Computed values

Vacancy-mediated La diffusion in AlOs (space group #221) (on Al's site, paired with a vacancy of Al, rich limits set by the pure elements or spontaneous vacancies, ignoring other compounds) was studied in PBEsol on r²SCAN geometries (remark: the same calculation in r2SCAN missed its lab check; an upper bound; diffusion in real samples may be far faster), where its diffusion activation energy at the equilibrium vacancy concentration under Os-rich conditions equals 5.80 eV and its diffusion activation energy at the equilibrium vacancy concentration under Al-rich conditions equals 6.50 eV.
A Ga atom (bonded to 4 O; 3.69 Å from the defect) at interstitial H (charge -1; as a hydroxyl; nearest metals Ga at 2.3 Å, Zn at 2.6 Å, Ga at 2.6 Å, In at 2.8 Å and Zn at 2.9 Å) in amorphous In-Ga-Zn oxide (In:Ga:Zn = 1:4:1) was studied in r2SCAN meta-GGA (remark: such values missed their lab check; a learned potential made the glass; metals trap two of the electrons, and in HSE06 such forms are almost never as stable as charge +1; includes a lasting rearrangement of the glass), where its gallium-71 quadrupolar coupling C_Q equals 16.5 MHz and its asymmetry parameter η of the electric field gradient tensor equals 0.69.
An In atom (bonded to 6 O; 3.91 Å from the defect) at an O vacancy holding two H (charge 0; as two H on metals; the missing O was bonded to 3 In and 1 Ga; nearest metals In at 2.1 Å, Ga at 2.2 Å, In at 2.3 Å, In at 2.4 Å and In at 3.3 Å) in amorphous In-Ga-O with In:Ga = 3:1 was studied in LAK on r²SCAN geometries (remark: such values missed their lab check, which had only other elements; a learned potential made the glass), where its ¹¹⁵In C_Q equals -161 MHz.
A surface O atom (bonded to 2 Al; 4.9 Å below the adsorbate-free surface's top heavy atom) beside reacted Mo(NtBu)2(NMe2)2 (turned into C12H31MoN4 (with H from the slab, on O)) on amorphous Al2O3 with 7.2 OH per nm² (coverage 0.45 per nm²) was studied in r²SCAN+rVV10 (remark: one small patch, and a learned potential made the glass; the surface is metastable, as it has a lower form; other products may be lower), where its smallest bonded O–Al distance equals 1.70 angstrom and its d$_{max}$(O–Al) equals 1.72 angstrom.
Within r²SCAN+rVV10 on rev-vdW-DF2 geometries, an ordered monolayer of the carboxylic acid C8H8O2 (R-COOH → RCOO* + H*, R = benzyl, H* on a surface anion) on anatase-type TiO$_{2}$ with a clean exposed (101) plane (5.17 molecules per nm², 2 per cell) (remark: this kind of calculation missed its lab check; such changes were mostly too negative) is found to have a coating-induced work function change Δφ from the vacuum level shift under flat-band conditions of -0.73 eV.
Within RPBE//rev-vdW-DF2, NH$_{2}$ adsorbed on the Ru(10$\bar{1}$5) surface at an ethylbenzene precoverage of 1.8 nm⁻² (1.69 nm² cell, PhEt: ethylbenzene) (remark: the same calculation in rev-vdW-DF2 missed its lab check on clean surfaces; the clean surface's cell may differ in width) is found to have a weakening of adsorption relative to the clean surface (positive if weaker) of 0.24 eV.
Within binary-encounter-Bethe (BEB) theory on G0W0 levels//ωB97X-D3(BJ), gaseous GaMe2(OH) (name: hydroxodimethylgallium) (remark: not checked against measurements) is found to have a 12 eV total electron ionisation (EI) cross-section of 0.307 Å², a 15 eV total electron ionisation (EI) cross-section of 1.33 Å², a 20 eV total electron ionisation (EI) cross-section of 3.91 Å², a 30 eV total electron ionisation (EI) cross-section of 7.53 Å², a 50 eV total electron ionisation (EI) cross-section of 10.7 Å² and a 70 eV total electron ionisation (EI) cross-section of 11.5 Å².
Within r2SCAN meta-GGA, an O vacancy with added 2 H near the interface of SiO2 on the polar faces of 4H-SiC (0.7 Å into the amorphous SiO2 from interface 2, the C face, (000-1), of 4H-SiC against SiO2) (remark: one site in one model; the passivant doesn't stay bonded at the defect; its depth differs with its charge; not checked against measurements) is found to have an energy released on binding 2 free H atoms at constant charge +1 of 4.14 eV.
A Ga atom (neighbours O at 1.85, 1.88, 1.90 and 1.92 Å; H at 1.91 Å; nearest metal Ga at 3.02 Å; 1.91 Å from the defect) at an O vacancy with one H 4.1 Å away (charge 0; as H on metal; the missing O was bonded to 1 In and 2 Ga; the metals nearest to the vacant site are In at 1.7 Å, Ga at 2.3 Å, Zn at 2.3 Å, Zn at 3.8 Å and Ga at 3.8 Å) in amorphous InGaZnO4 of low density (4.75 g/cm³) was studied in LAK on r²SCAN geometries (remark: a learned potential made the glass; this form is never the stable one in HSE06), where its s-projected atomic spin population (PAW sphere) equals 0.003 electrons, its spin-up minus spin-down p occupancy of the atom's PAW sphere equals 0.004 electrons and its d-orbital spin population in the atom's PAW sphere equals 0.002 electrons.
The band of the C-C stretch of CH3 bonded to C (2 modes per cell) at the reacting site after the step O-H* + AlEt3 → O-AlEt2* + C2H6 on hydroxylated monoclinic HfO$_{2}$($\bar{1}$11) slab carrying 2.3 bridging and 2.3 terminal OH groups per square nanometer (1.3 nm² cell) was studied in GGA-PBEsol (remark: the product may have lower forms), where its mean internuclear distance r of the bonds taking part in the stretch equals 1.530 angstrom.
Within RPBE//rev-vdW-DF2, the reaction Sc(MeCp)3* → Sc(cyclo[C(CH2)CHCHCHCH])(MeCp)2* + H* on Al/Sc-terminated Al3Sc(111) precovered with 10.3 Sc per nm² (2.03 nm² cell) (remark: the surface itself rearranges; only an estimate, as no saddle converged; a reactant or product has no intact minimum) is found to have a transition-state energy referenced to the vapour-phase reactant of -0.22 eV.
Within r²SCAN+rVV10, a freestanding (101)-oriented tetragonal ZrO$_{2}$ (P42/nmc) thin film with a thickness of 6 cation layers (indexed on a 3.6 × 3.6 × 5.2 Å cell, bare, doped with 1 Mg for Zr and 1 O vacancy per 45 Å² cell, dopants in the outermost cation layer) (remark: not checked against measurements; the k-mesh can miss a band edge) is found to have a depth of the valence band maximum below the vacuum level of the face near the dopants of 6.50 eV, a far-side ionization potential (IP) of 6.72 eV, an electron affinity (E$_{vac}$ − E$_{C}$), near-dopant face of 2.67 eV, a surface electron affinity on the side of the slab furthest from the dopant atoms of 2.89 eV and a computed electronic band gap (counting any surface states) of 3.83 eV.
gaseous MeNO2 (name: nitromethane) was studied in binary-encounter-Bethe (BEB) theory on G0W0 levels//ωB97X-D3(BJ) (remark: this method missed its lab check), where its peak total electron-impact ionisation cross-section equals 7.50 Å².
the reaction SiH3N(CH3)2* → N(CH3)2* + SiH3* on Ru/Si-terminated CsCl-type RuSi(110) precovered with 12.3 O per nm² (0.97 nm² cell) was studied in r²SCAN+rVV10//rev-vdW-DF2 (remark: the same calculation in rev-vdW-DF2 missed its lab check on clean surfaces' barriers; the surface itself rearranges; counts from the reactant's rearranged layer; the top may be too high, as its layer is in a higher form than the reactant's; the search may have missed a lower arrangement of the layer; may include a further rebuilding of the surface; it binds differently on the clean surface), where its change in transition-state energy from the clean surface, with both energies relative to the gas equals 2.94 eV.
Within r²SCAN+rVV10, a single cobalt adatom on Al(111) whose surface layer is a quarter Ga (remark: functionals disagree on its spin; the added element's arrangement is assumed) is found to have a nearest Ga neighbor distance in the transition-state geometry of the most favorable hop of 2.35 angstrom, a h$_{TS}$ of the easiest hop (zero at the clean surface's outermost atom) of 1.55 angstrom and a Hirshfeld spin moment (absolute value) of the diffusing adatom at the top of the lowest hopping barrier of 1.97 Bohr magnetons.
Within HSE06 hybrid DFT, a nearest-neighbor $\mathrm{B_{Al}}$–$\mathrm{Be_{Al}}$ pair in wurtzite aluminum nitride (charge 0, spin 1/2, about C1 symmetry, nucleus: Al with 4 N at 1.88 to 1.93 Å, 4.3 Å from the atom with the most spin) is found to have a ²⁷Al C$_{Q}$ of 2.36 MHz, a η$_{Q}$ of 0.79, a net unpaired spin inside the atomic Voronoi polyhedron of 0.010 electrons, a s-projected spin magnetization within the atom's PAW sphere of 0.001 electrons, a site-projected net spin of p character (PAW sphere) of 0.006 electrons and a d-orbital spin population in the atom's PAW sphere of 0.002 electrons.
An O atom (bonded to 3 In and 1 Zn; to 3 In without the defect; 2.96 Å from the defect) at an O vacancy holding one H (charge -1; as H on metal; the missing O was bonded to 2 In and 2 Zn; nearest metals In at 1.7 Å, In at 2.0 Å, Zn at 2.3 Å, Zn at 2.9 Å and Ga at 3.6 Å) in amorphous mixed oxide of indium, gallium and zinc in the atomic proportions 5:1:3 was studied in LAK on r²SCAN geometries (remark: such values missed their lab check; a learned potential made the glass; it may ionize in a larger cell; metals trap two of the electrons, and in HSE06 such forms are almost never as stable as charge +1), where its ¹⁷O quadrupole coupling C_Q (eQV_zz/h) equals 2.69 MHz.
Within LAK ΔSCF on r²SCAN geometries, an In atom (neighbours O at 2.06, 2.11, 2.14 and 2.24 Å; H at 1.81 Å; nearest metal Ga at 3.05 Å; 1.81 Å from the defect) at an O vacancy holding one H (charge +1; as H on metal; the missing O was bonded to 3 In; nearest metals In at 1.9 Å, In at 2.1 Å, In at 2.3 Å, In at 3.1 Å and Ga at 3.3 Å) in amorphous mixed oxide of indium, gallium and zinc in the atomic proportions 2:1:1 (remark: not checked against measurements; a learned potential made the glass; without the cell's charged background, about 0.2 eV higher per unit of positive charge) is found to have a ΔBE(In 3d) relative to the In mean in the defect-free film of 0.36 eV.
Within HSE06 (relaxed in HSE06), interstitial O in amorphous In-Ga-Zn oxide (In:Ga:Zn = 10:1:1) (at a site where it rests at charge 0 as a peroxide ion, with O bonded to In at 2.17 Å, In at 2.21 Å, and O bonded to In at 2.16 Å, In at 2.24 Å) (remark: a learned potential made the glass; not checked against measurements, and a related check on crystals missed; the RPA puts such levels lower in energy; one site in one model; includes a lasting rearrangement of the glass) is found to have a (0/2-) transition level below the conduction band of 0.26 eV.
Within binary-encounter-Bethe (BEB) theory on G0W0 levels//ωB97X-D3(BJ), gaseous BBr2 (name: boron dibromide) (remark: not checked against measurements) is found to have a 10 eV total electron ionisation (EI) cross-section of 0.147 Å², a 12 eV total electron ionisation (EI) cross-section of 0.539 Å², a 15 eV total electron ionisation (EI) cross-section of 2.13 Å², a 20 eV total electron ionisation (EI) cross-section of 4.79 Å², a 30 eV total electron ionisation (EI) cross-section of 7.99 Å² and a 50 eV total electron ionisation (EI) cross-section of 10.1 Å².
Within PBEsol ΔSCF on r²SCAN+rVV10 geometries, a surface Pd atom (bonded to H and 9 Pd; 0.1 Å above the adsorbate-free surface's top heavy atom; one of 2 alike) beside reacted SiHCl3 (split into Cl3Si (on Pd) and H (on Pd)) on bare Pd(111) slab (coverage 0.95 per nm²) (remark: its lab check passed, but had no case like this; other products may be lower) is found to have a Pd 3d5/2 BE (vs. E$_{F}$, one-point calibration to experiment) of 335.03 eV and a Pd 3d5/2 CLS relative to the substrate component of -0.05 eV.
An ordered monolayer of the alkene C13H27N (Ge-H* + R-CH=CH2 → Ge-CH2CH2R*, R = 11-aminoundecyl) on Ge(100)-(2×1), with one H on each dimer atom (3.13 molecules per nm², 1 per cell) was studied in BEEF-vdW on rev-vdW-DF2 geometries (remark: this kind of calculation missed its lab check; such changes were mostly too negative), where its coating-induced work function change Δφ from the vacuum level shift under flat-band conditions equals -1.31 eV.
Within GGA-PBEsol, B diffusion along the Σ3 (112)[1-10] symmetric tilt grain boundary in bcc W (remark: the same calculation in r2SCAN missed its lab check) is found to have an E(substitutional B) − E(most stable B state there) of 1.43 eV.
A $\mathrm{Al_{i}}$ center in wurtzite gallium nitride (space group #186) (charge +1, no free-carrier scattering, 1e20 defects/cm³) was studied in r²SCAN + T-matrix and Boltzmann transport (remark: this method missed its lab check on dopants that give free carriers; the defect's scattering is probably a little low), where its phonon thermal conductivity normal to the c-axis at 300 K equals 85.2 W m-1 K-1 and its κ$_{L}$ ∥ c at 300 K equals 84.6 W m-1 K-1.